Simulation summary

According to PET-OMat-S (machine-learned potential), Mg2CdPI2Cl in P4/mmm has a mixing energy relative to Mg2CdPCl3 and Mg2CdPI3 in the P4/mmm structure of 51.78 meV atom⁻¹.